Simulation summary

Calculations on the (10-10) surface of YScIr (space group P-62m) (18.3 Å film) with DFT-HSE06 yield a DOS near EF (about ±0.2 eV) of 0.850 states/eV per atom.
With DFT (LDA), we obtain for CoAgAl₂(100) surface (space group I-4m2, no. 119) (5.5 Å thin film) a DOS near EF (about ±0.2 eV) of 0.692 states/eV per atom.
With DFT-PBEsol, we obtain for Sc₃TiIr₄(110) surface (space group P4/mmm, no. 123) (10.9 Å thin film) a DOS near EF (about ±0.2 eV) of 0.680 states/eV per atom.
With DFT-HSE06, we obtain for ScZrZn₂(110) surface (space group P4/mmm, no. 123) (6.9 Å thin film) a DOS near EF (about ±0.2 eV) of 0.804 states/eV per atom.
Calculations on Ti₃AlO(110) surface (space group Cmcm, no. 63) (5.8 Å thin film) with DFT-HSE06 yield a DOS near EF (about ±0.2 eV) of 0.547 states/eV per atom.
With DFT-PBEsol, we obtain for CdSn₃Se₄(110) surface (space group P4/mmm, no. 123) (14.7 Å thin film) a DOS near EF (about ±0.2 eV) of 0.073 states/eV per atom.
With DFT-r2SCAN, we obtain for the (110) surface of Ti3Pt5 (space group P4/mmm) (11.7 Å film) a DOS near EF (about ±0.2 eV) of 0.641 states/eV per atom.
Calculations on CoAg₂Cu₃(10-10) surface (space group P-3m1, no. 164) (9.2 Å thin film) with DFT-PBEsol yield a DOS near EF (about ±0.2 eV) of 0.590 states/eV per atom, a near-EF spin polarization of -47.56 % and a max. atomic spin moment ms of 1.677 Bohr magnetons.
With HISS, we obtain for a (110) film of MgIr8 (about 12 Å thick ({100} on the underlying cubic axes), with Ru for the outermost Ir) a DOS near EF (about ±0.2 eV) of 0.663 states/eV per atom.
With DFT-PBEsol, we obtain for LaRhAl₂(110) surface (space group Cmcm, no. 63) (11.8 Å thin film) a DOS near EF (about ±0.2 eV) of 0.692 states/eV per atom.
Calculations on ZrNbNiP(010) surface (space group P2₁/m, no. 11) (8.9 Å thin film) with DFT-HSE06 yield a DOS near EF (about ±0.2 eV) of 0.620 states/eV per atom.
Calculations on HfPdNiAl (space group P-3m1, no. 164) with DFT-HSE06 yield a DOS near EF (about ±0.2 eV) of 0.439 states/eV per atom.
With r2SCAN+D3(BJ), we obtain for Sc₂ZnN(001) surface (space group Cmcm, no. 63) (4.4 Å thin film) a DOS near EF (about ±0.2 eV) of 0.923 states/eV per atom.
With DFT-r2SCAN, we obtain for Hf₂PdSi₂(010) surface (space group C2/m, no. 12) (7.8 Å thin film) a DOS near EF (about ±0.2 eV) of 0.605 states/eV per atom.
With DFT-PBEsol, we obtain for a thin film exposing the (010) face of InSn₅ (t_film ≈ 14 Å, surface ∥ parent {110}_tet) a DOS near EF (about ±0.2 eV) of 0.494 states/eV per atom.
With DFT-r2SCAN, we obtain for a (0001) film of Zr3In (about 10 Å thick) a DOS near EF (about ±0.2 eV) of 1.435 states/eV per atom.